DFT results

Sc2Hf4Si3 [I4/mcm, tetragonal] by r²SCAN => average volume per atom 19.0 Å^3/atom
Ru4SiP [P4mm, tetragonal] by r²SCAN => average volume per atom 13.7 Å^3/atom